DFT results

1. cubic Al1 Rh1 (No. 221), I bound to the Rh vacancy, I coordinated by 8 Al and 6 Rh: DFT (r2SCAN) shortest iodine-aluminum distance 2.75 angstrom, shortest iodine-rhodium distance 3.01 angstrom, d(I–V_Rh) with the vacancy at the nearest ideal Rh site 0.00 angstrom